Simulation summary

HSE06 predicts that a Si atom (bonded to 1 O at 1.82 Å and 3 C at 1.85 to 1.86 Å; 1.9 Å from the defect's centre; 2.3 Å into the 4H-SiC from the interface) at a C vacancy (charge 0; 2.2 Å into the 4H-SiC from the interface) in a stack of SiO2/4H-SiC(11-20) (remark: one small model of the interface; atoms move off their sites) has an intrinsic-atomic-orbital (IAO) charge of Si (ground state) of 1.19 e.